freestanding (011)-oriented nonpolar Pbcn ZrO₂ thin film with a thickness of 8 cation layers, indexed on a 5.0 × 5.6 × 5.2 Å cell, with 2 H2O taken up on each face per 38 Å² cell
functional: one-shot HSE06 on r2SCAN+rVV10 orbitals and geometries
remark: the same calculation in r2SCAN+rVV10 missed its lab check; the Pbcn crystal isn't quite a minimum; it may have no barrier to the lower form; only metastable
surface formation energy (mean of both faces, relative to the crystal and free H2O at 0 K): 0.4 J/m^2

free-standing (111) slab of monoclinic (P21/c) HfO₂ with 5 cation layers, 1×2 cell, bare
functional: LDA on r2SCAN+rVV10 geometries
remark: not checked against measurements
surface formation energy (mean of both faces): 1.6 J/m^2
ΔE vs. bulk monoclinic (P21/c): 498.7 meV per cation
size of the vacuum-level shift from one face to the other: 0.00 eV

a free-standing (001) film of 2 cation layers cut from tetragonal (P42/nmc) Hf0.5Zr0.5O2, indexed on a 3.6 × 3.6 × 5.2 Å cell, Hf and Zr in alternate planes, in-plane lattice relaxed, with areas as cut, bare, held to its symmetry
functional: one-shot HSE06 on r2SCAN+rVV10 orbitals and geometries
remark: not checked against measurements; keeps its phase only while its symmetry is held
surface formation energy (mean of both faces): 0.6 J/m^2
ΔE vs. bulk monoclinic (P21/c): 594.0 meV per cation